Computed values

formula & space group & case & theory & remark & result \\
\hline
CuMgCrTe3 & P3m1 & - & r2SCAN+rVV10 & - & density 6.04 g/cm³; energy above competing phases 80 meV/atom; cohesive energy 3.36 eV/atom; states at Fermi level 0.18 per eV per atom \\
(1 0 -1) monoclinic Si$_3$B$_{10}$C surface & Cm & - & r2SCAN & may be polar & surface energy 2.5 J/m² \\
tetragonal Pd$_5$As$_3$ & P4/ncc & - & r2SCAN+rVV10 & - & energy of formation -0.3 eV per atom \\
monoclinic AgMnSbO$_4$F$_2$ & P2$_1$/c & - & r2SCAN+U & - & volume 12 Å³ per atom \\
orthorhombic Mn$_2$SiTe$_4$ & Pccm & - & r2SCANh & - & largest atomic moment 4.41 μB; magnetisation 0.00 T; lead of parallel spins over the best other order -227 meV per magnetic atom \\
In2Ge2Te & I41/amd & (101) surface & r2SCAN+rVV10 & - & surface energy 0.6 J/m² \\
triclinic ScSn$_2$SbS$_6$ & P1 & - & a fit to the RPA's screening (on r2SCAN's bands) & - & inverse range of the screening 1.27 Å⁻¹ \\
tetragonal Co$_7$NiPt$_2$ & P4/mmm & - & r2SCAN & - & volume 12 Å³ per atom \\
Ca2PdGa7 & P-4m2 & - & r2SCAN+DMFT at 600 K with a fixed double counting & - & magnetic ions' share of the states at the poorer edge of the gap by DMFT, taken as 0 if there is no gap or a wide band sets it 0.00 % \\
rhombohedral Ti$_2$GeWN$_6$ & R-3m & - & r2SCAN & - & volume 11 Å³ per atom \\
Al2BiP & I-42d & - & AFQMC on cohesion (against r2SCAN+rVV10) & - & correction by AFQMC to the cohesive energy -0.04 eV per atom \\
monoclinic Pt$_3$CTe & P2$_1$ & - & r2SCAN+rVV10 & - & energy of formation 0.0 eV per atom \\
(1 0 0) cubic Na$_6$BaI$_8$ surface & Fm-3m & - & r2SCAN & - & surface energy 0.1 J/m² \\
ZnInTe & Pmm2 & - & r2SCAN+rVV10 & - & volume 28 Å³ per atom \\
IrO3F & Imma & - & r2SCAN+rVV10 & the magnetic order is undecided & net moment 0.2 μB per atom \\
monoclinic GdIn$_2$O$_4$ & C2/m & - & r2SCAN & - & density 7.55 g/cm³; energy above competing phases 128 meV/atom; cohesive energy 5.19 eV/atom \\
LiTiO2 & Fd-3m & - & r2SCAN & - & net moment 0.0 μB per atom \\
SnGe & P63mc & - & r2SCAN & - & net moment 0.0 μB per atom \\
rhombohedral Sn$_3$GeTe$_4$ & R3m & - & r2SCAN+rVV10 & - & energy of formation -0.2 eV per atom \\
monoclinic Au$_2$IrO$_3$ & Pm & - & r2SCAN & - & energy of formation -0.5 eV per atom \\
SbO(BF4) & P21 & - & r2SCAN+rVV10 & - & net moment 0.0 μB per atom \\
trigonal Sc$_2$Fe$_3$Sn & P-3m1 & non-spin-polarized & r2SCAN & - & volume 15 Å³ per atom \\
cubic LiCuO$_2$ & Fd-3m & - & HSE06 & - & energy of formation -1.1 eV per atom \\
monoclinic GeRu$_2$O$_7$ & P2$_1$/c & - & r2SCAN+rVV10 & - & net moment 0.0 μB per atom \\